Computed values

- low-density amorphous InGaZnO<sub>4</sub> (4.75 g/cm³), Ga atom (neighbours O at 1.79, 1.83 and 1.88 Å; H at 1.57 Å; nearest metal Ga at 3.00 Å; 1.57 Å from the defect) at interstitial H (charge -1; as H on metal; nearest metals Ga at 1.6 Å, In at 2.3 Å, Zn at 2.7 Å, Ga at 3.0 Å and Ga at 3.0 Å): LAK on r2SCAN geometries (remark: such values missed their lab check; a learned potential made the glass; usually not the lowest form at this charge; includes a lasting rearrangement of the glass) ⁷¹Ga NMR quadrupolar coupling parameter C_Q 21.6 MHz, η (EFG) 0.82